AlGa$_4$NP$_4$ (R3m), -1.5% (0001) biaxial strain by DFT-HSE06 => computed electronic band gap 0.85 eV
Cd3HgSeS3 (P1) by Stillinger-Weber (force field) => G$_{Hill}$ 34.32 GPa, Young's modulus (Voigt–Reuss–Hill average) 86.48 GPa, highest zone-center phonon frequency of the computed cell 368.4 cm⁻¹, energy difference ΔE with respect to the Amm2 ordered configuration -1.148 meV per atom, ν (Hill average) 0.260, longitudinal wave velocity of the polycrystalline aggregate 4.278 km s⁻¹
Cs4RbAuO2Se (P4/mmm) by DFT-r2SCAN => average electron effective mass 0.91 m_e
Y$_2$BiO$_2$ (I4/mmm) by DFT-r2SCAN => volume 20.2 Å3/atom
cubic inverse perovskite Ca$_3$GeO, ε$_{biax}$ = +3% in the (001) plane, all other strains zero by DFT-r2SCAN (remark: doubtful) => median of the optical transition energies 2.312 eV
SnH$_3$BrClF (Pnma) by r2SCAN+D3(BJ) => volume 21.2 Å3/atom
SrCa$_3$Zn$_2$N$_2$As$_2$ (Pm) by DFT-r2SCAN => volume 20.5 Å3/atom
Ca$_2$SnS$_2$Se$_2$ (I4/mmm) by DFT-r2SCAN => crystal density 3.828 g/cm3, mean nearest-neighbour (NN) spacing 2.628 Å, unit-cell parameter a 4.942 Å, lattice constant c 14.95 Å, average Sn-site bond length (6 nearest neighbors) 2.520 Å